r²SCAN+U gives CrTi2O5 (space group P-1) a 24 component of the elastic stiffness tensor in Voigt notation of -34.8 GPa, a 25 component of the elastic stiffness tensor in Voigt notation of -6.1 GPa, a 26 component of the elastic stiffness tensor in Voigt notation of 1.5 GPa, a 34 component of the elastic stiffness tensor in Voigt notation of 13.0 GPa, a 35 component of the elastic stiffness tensor in Voigt notation of 2.9 GPa and a 36 component of the elastic stiffness tensor in Voigt notation of 8.5 GPa.
r²SCAN+rVV10 gives Li2PbI4 (space group C2/m) a formation energy of -1.07 eV atom⁻¹.
r2SCAN meta-GGA gives Sc4SiSe3 (space group P2/c) a bulk modulus B of 82 GPa.
r2SCAN meta-GGA gives YPt2Si2 (space group Fmmm) a R at λ = 450 nm of 47 %, a R at λ = 550 nm of 51 %, a R at λ = 633 nm of 53 % and a R at λ = 650 nm of 54 %.